First-principles data

PBEsol run on zinc platinum oxide Zn2PtO4 in Cmmm (remark: without LO-TO splitting) finished: ω_max(Γ) = 580 1/cm
PBEsol run on Cd3Se2Te in C2 finished: average distance from the Cd site to the atoms in its nearest-neighbour shell = 2.730 angstrom